Simulation summary

Compound & Space group & System & Functional & Electron effective mass m* [m_0] \\
\hline
InAuS3 & No. 9 & (001) in-plane biaxial strain of +1.5% & PBEsol & 0.74 \\